1. cubic boron monoarsenide, N interstitial defect, defect charge -1, concentration 1e20 cm⁻³, carrier-phonon scattering not included: PBEsol (partly with r²SCAN force constants) + T-matrix and Boltzmann transport (remark: the same calculation in r2SCAN missed its lab check on dopants that give free carriers; from a small supercell, whose images affect the defect strongly; rough, as an atom is too loosely held to be harmonic; rough, as it relaxed to another structure than r2SCAN's; that move may be an artifact of one k-point; rough, as its distortion may be an artifact of one k-point) average inverse phonon lifetime due to defects at 1.5 THz 0.15 ns⁻¹, average inverse phonon lifetime due to defects at 2 THz 1.1 ns⁻¹, average inverse phonon lifetime due to defects at 3 THz 13 ns⁻¹, average inverse phonon lifetime due to defects at 4 THz 40 ns⁻¹, average inverse phonon lifetime due to defects at 6 THz 43 ns⁻¹, average inverse phonon lifetime due to defects at 8 THz 39 ns⁻¹